CdZnTe2 (cadmium zinc telluride) [P-4m2], +1.6% uniaxial strain along [001] by HSE06@PBE => calculated smallest direct gap 1.409 eV
Hf2TaNbC4 (hafnium tantalum niobium carbide) [C2/m] by GGA-PBE => shortest distance from Ta to its first shell of neighbours 2.248 Å, longest distance from Ta to its first shell of neighbours 2.250 Å
cubic perovskite strontium titanate, on the lattice of BaTiO3 by MACE-MPA-0 (machine-learned potential) => lowest optical phonon at the zone centre (negative if imaginary) -239.8 cm⁻¹
Hf4P2Se3SCl2, two-dimensional structure by GGA-PBE (remark: doubtful) => electron affinity 5.00 eV
GST [P1], P1 order with 44% unlike pairs by PW91 (remark: doubtful: it includes the strain energy of another functional's geometry) => energy relative to the Cm order -0.713 meV/atom
Ga2PAs [P3m1], on the lattice of In2PAs by GGA-PBE (remark: doubtful) => elastic constant C44 26.95 GPa, Poisson's ratio (Hill average) -0.023, longitudinal speed of sound in a polycrystal 3.932 km/s, transverse speed of sound in a polycrystal 2.812 km/s, elastic Debye temperature 298.4 K
Tl2SnTe3 (thallium tin telluride) [C2/m], +2.4% biaxial strain in the (001) plane, other dimensions held by DFT-LDA => energy relative to the unstrained cell 7.404 meV/atom, mean in-plane stress, positive in tension 1.393 GPa
intermetallic PtNiCuAl [P4mm] by GGA-PBE => calculated band gap 0.00 eV